- Ti2Cd [I4/mmm]: r2SCAN+rVV10 (remark: doubtful: it includes the strain energy of another functional's geometry) formation energy from the elements -0.10 eV per atom
- ordered Hf0.5Zr0.5GaSn2 [Cmmm], SL with (m, n) = (1, 1): r2SCAN meta-GGA formation energy from the elements -0.12 eV per atom
- ordered IrSi0.5Ge0.5P [Pm], SL with (m, n) = (1, 1): DFT (PBEsol) formation energy from the elements -0.59 eV per atom
- L12 PtNi3 [Pm-3m]: DFT (PBEsol) formation energy from the elements -0.07 eV per atom